DFT results

| formula | case | method | remark | strain energy relative to the stress-free cell [meV per formula unit] | mean in-plane stress (positive if tensile) [GPa] |
|---|---|---|---|---|---|
| rutile TiO2 | (101) film at +3% biaxial strain, space group P1 | DFT-PBEsol | not checked against measurements | 51.8 | 8.0 |